Computed values

beta-GaS by GLLB-SC -> electron effective mass 0.57 m_e
TaP in I4_1md by PBE -> cell volume per atom 15.9 Å³/atom